Task: estimate the HSE06 on r2SCAN geometries result for an In atom (bonded to 6 O; 2.93 Å from the defect) at interstitial H (charge +1; as a hydroxyl; nearest metals Ga at 2.3 Å, Zn at 2.6 Å, In at 2.8 Å, In at 2.9 Å and In at 3.0 Å) in non-crystalline InGaZnO4 (remark: such values missed their lab check, which had only other elements; a learned potential made the glass; includes a lasting rearrangement of the glass).
Answer: quadrupole coupling C_Q of ¹¹⁵In -151 MHz

Task: estimate the r2SCAN+rVV10 result for t-phase Hf0.5Zr0.5O2 (P42/nmc) doped with 6.25% La (cation-site basis) and 3.12% F (anion-site basis) (fully relaxed Hf15Zr15La2O62F2 supercell, one special quasi-random structure) (remark: this method missed its lab check).
Answer: mean static permittivity (at fixed strain) 54.1, lowest principal static permittivity (at fixed strain) 20.1, middle principal static permittivity (at fixed strain) 66.8 and highest principal static permittivity (at fixed strain) 75.5

Q: What does r2SCAN+rVV10 give for a short-circuited Ru(0001)/Hf0.5Zr0.5O2(111)/Ru(0001) capacitor with a polar Pca2_1 film (hcp ruthenium strained onto a cation-ordered film of 6 cation planes, sharp-interface monodomain model, P relative to the cubic CaF₂-type structure, 1/2 hydrogen atom inserted per terminal cation at the upper interface, polarized from top to bottom) (remark: not checked against measurements)?
A: The out-of-plane electric field in the film (negative if it opposes the polarization) is 0.9 MV/cm.

Task: estimate the HSE06 on r2SCAN geometries result for a Ga atom (with a share of the trapped electrons; neighbours O at 1.87, 1.91 and 1.97 Å; nearest metal Ga at 2.43 Å; 1.85 Å from the defect) at an O vacancy holding one H (charge -1; as H on metal; the missing O was bonded to 3 Ga; nearest metals Ga at 1.6 Å, Ga at 1.8 Å, Ga at 2.1 Å, Ga at 3.4 Å and Ga at 3.4 Å) in gallium zinc oxide (amorphous, 5 Ga per 1 Zn) (remark: such values missed their lab check; a learned potential made the glass; metals trap two of the electrons, and in HSE06 such forms are almost never as stable as charge +1).
Answer: quadrupole coupling C_Q of ⁷¹Ga -31.9 MHz and field-gradient asymmetry η 0.38